First-principles data

| formula | symmetry | system | method | remark | result | lab value |
|---|---|---|---|---|---|---|
| Sr2PrY2As4Br | P6_3/mmc | - | r2SCAN+rVV10 | 4f moments left out | net magnetic moment μ 0.00 μB/atom | - |
| BaRe2Os2B4 | P-4 | - | DFT-r2SCAN | - | E_form -0.16 eV/atom | - |
| Ag3Sn5P6 | I-43m | - | HSEsol | - | atomic volume 22.4 Å^3/atom | - |
| Sc3Zr2Mo4C9 | R-3m | spin-orbit: if heavy | anisotropic Eliashberg theory in r2SCAN | - | r2SCAN superconducting critical temperature from the anisotropic Eliashberg equations with any spin–orbit coupling (SOC) correction applied 29.0 K | - |
| Cu3InS4 | I-42m | - | DFT-r2SCAN | - | G 21 GPa; Young's modulus E 58 GPa | - |
| Cu2BeBS4 | I-42m | - | DFT-r2SCAN | - | volumetric mass density 3.81 g/cm^3; energy relative to competing phases 43 meV per atom; cohesive energy per atom 4.26 eV/atom; density of states at the Fermi level 0.57 per eV per atom | - |
| Ba3SnO | P6_3/mmc | - | DFT-HSE06 | - | theoretical direct band gap 0.15 eV; theoretical E_gap with SO coupling 0.00 eV | - |
| Ca3Ta2Nb4O12 | Pmm2 | temperature: 300 | Boltzmann equation in the hybrid HSE06 | - | mean phonon thermal conductivity at 300 K from Boltzmann transport with the HSE06 hybrid functional 21.47 W m⁻¹ K⁻¹; phonon thermal conductivity κph at 300 K in the direction of poorest heat conduction, calculated with HSE06 6.86 W m⁻¹ K⁻¹; lattice thermal conductivity anisotropy κ_max/κ_min at 300 K (HSE06) 4.4; mean fractional phonon linewidth ⟨Γ/ω⟩ at T = 300 K from HSE06 0.5 %; relative coherence contribution to the lattice thermal conductivity at 300 K (BTE, HSE06) 2.11 % | - |
| CsW2(NO2)F14 | P-1 | (110) face | r2SCAN+rVV10 | - | surface energy 0.19 J m-2 | - |
| Na5As3 | P4/mmm | - | DFT-r2SCAN | - | smallest principal plasma frequency 0.29 eV; max. eigenvalue of the ωp tensor 6.64 eV; ωp,a 6.64 eV; plasma frequency along the b axis 6.64 eV; c-axis plasma frequency 0.29 eV; √⟨v_F²⟩ 7.86 10⁵ m/s | - |
| Ru3AlB2 | Pmm2 | spin-orbit: if heavy | linear response in r2SCAN | - | electron-phonon interaction constant λ 0.25 | - |
| ZnSiAs2 | I212121 | - | r2SCAN+rVV10 | - | volumetric mass density 4.76 g/cm^3; cohesive energy per atom 3.41 eV/atom | ZnSiAs2 (chalcopyrite, I-42d): density = 4.72 g/cm³ (298 K, X-ray) |
| MgTiTaN3 | P63mc | - | DFT-r2SCAN | - | E_form -1.55 eV/atom | - |
| Cu2ZnO2 | P4_12_12 | - | HSEsol | - | theoretical Eg 1.77 eV | - |
| Bi2SeS2 | R3m | - | DFT-HSE06 | - | theoretical direct band gap 1.07 eV | - |
| hexavanadium tridecaoxide (V6O13) | Fmmm | - | r2SCAN+DMFT at 600 K, paramagnetic, with an assumed rate for phonons | - | electrical resistivity at 600 K from dynamical mean-field theory 433 μΩ·cm | - |